We ran DFT (r2SCAN) on Al<sub>5</sub>As<sub>4</sub>Sb (space group I-4) (uniaxially strained by +0.8% along [001]) and found that its cell volume per atom is 24.1 Å³ per atom. We ran PET-OMat-S (machine-learned potential) on PtNi4Al5 (space group P4/mmm) and found that its cell volume per atom is 12.6 Å³ per atom.